DFT results

We ran r2SCAN+rVV10 on a gain peak (mostly the symmetric C-H stretch of CH3 bonded to O) in the infrared difference spectrum (after less before, reacting groups only, field normal to the surface, 20 cm-1 line width) of the step O-H* + SiPh(OMe)3 → O-SiPh(OMe)2* + MeOH on OH-terminated α-cristobalite SiO2(101) with 4.9 single Si-OH groups per nm² (1.6 nm² surface cell) (remark: such values missed their lab check in r2SCAN+rVV10; the product may have lower forms) and found that its ω_harm is 3015 cm^-1. We ran r2SCAN+rVV10 on the band of the Si-H stretch of SiH bonded to three Si (one mode per cell) at the reacting site after the step SiH4(g) → SiH3* + H* (at neighbouring atoms of two dimers in one row (bare Si and bare Ge)) on bare Si(001)-2×1 (2.4 nm² surface cell) (remark: the product may have lower forms) and found that its ω_harm is 2148 cm^-1, its anharmonic wavenumber estimated from a Morse potential is 2066 cm^-1 and its harmonic band position after H → D exchange is 1545 cm^-1.